Formula; Space group; Theory; Remark; Result
Pnma SrH2(100) on F-43m ZnS(110); -; r²SCAN+rVV10 with HSE06 band edges; -; "ΔEv (SrH2 relative to ZnS) -0.658 eV; ΔEc (SrH2 relative to ZnS) 0.149 eV"
tetragonal BaTiO3(100) grown on cubic C(100); -; r²SCAN+rVV10; -; d_min (film–substrate) 1.42 Å
fcc Cu(100) grown on tetragonal Ti4O5(001); -; r²SCAN+rVV10; -; "interfacial work of separation 1.80 J m⁻²; d_min (film–substrate) 2.35 Å; contact potential Vc 2.54 eV"
AlB2-type YSi2(10-10) grown on cubic SrTiO3(100); -; r²SCAN+rVV10; -; "d_min (film–substrate) 1.83 Å; interface dipole 0.277 eV"
orthorhombic NbB(010) grown on hexagonal AlN(10-10); -; r²SCAN+rVV10; -; "d_min (film–substrate) 2.44 Å; interface dipole 0.896 eV"
P42/mnm CrO2(100) on Cmcm BaPd(010); -; r²SCAN+rVV10; -; "interfacial work of separation 2.78 J m⁻²; d_min (film–substrate) 2.20 Å; contact potential Vc 4.35 eV"
P-6m2 WC(11-20) on Fd-3m C(110), fit 4; -; r²SCAN+rVV10; -; d_min (film–substrate) 1.60 Å
cubic KCl(100) grown on monoclinic B4C(010); -; r²SCAN+rVV10; -; d_min (film–substrate) 1.91 Å
Ta2V4O9; P-3c1; r2SCAN meta-GGA; -; "theoretical density 7.17 g/cm³; decomposition energy ΔEd (compound minus competing phases) 6 meV atom⁻¹; cohesive energy per atom 6.71 eV per atom"
Fm-3m LiI(100) on Fm-3m PbS(100); -; r²SCAN+rVV10; -; "interfacial work of separation 0.484 J m⁻²; d_min (film–substrate) 2.58 Å; interface dipole 0.865 eV"
Cmcm Sr2Ta2O7(010) on I-42d AgGaS2(101); -; r²SCAN+rVV10 with HSE06 band edges; -; "ΔEv (Sr2Ta2O7 relative to AgGaS2) -1.52 eV; ΔEc (Sr2Ta2O7 relative to AgGaS2) 0.571 eV"
hexagonal WC(11-20) grown on M'-GdTaO4(001); -; r²SCAN+rVV10; this method failed a lab check: work of separation; interfacial work of separation 2.37 J m⁻²